Simulation summary

oxygen vacancy (V_O) close to the interface between amorphous SiO2 and amorphous InGaZnO4 (model 2), 0.4 Å from interface 1 on the amorphous SiO2 side
functional: r²SCAN
remark: one site in one model; one charge is only metastable; the same calculation in HSE06 missed its lab check
-1/-2 trap level above the valence band edge of amorphous InGaZnO4: 2.53 eV

interstitial oxygen near the interface between amorphous Al2O3 and the underlying amorphous InGaZnO4, depth 0.5 Å in amorphous InGaZnO4 measured from interface 2, bonds to 1 O and 1 Zn in the +2 charge state and to 1 Al, 2 In and 1 Zn in the -2 state
functional: TASK
remark: one site in one model; a metastable level in HSE06; the glass itself may hold the carrier; not converged with the cell's size; its depth differs with its charge; the same calculation in HSE06 missed its lab check
0/-1 trap level above the valence band edge of amorphous InGaZnO4: 0.49 eV